Calculated properties

| Crystal | Symmetry | Functional | Largest paramagnetic-state d-shell local moment at long times [μ_B] | Instantaneous d-shell moment (maximum over sites) [μ_B] | Effective mass enhancement |
|---|---|---|---|---|---|
| CoZnSn | Amm2, no. 38 | PBEsol+DMFT | 0.156 | 1.342 | 1.327 |